Calculations on B2 YMg (space group Pm-3m) with r2SCAN yield an electrical resistivity at 300 K of 31.3 μΩ·cm.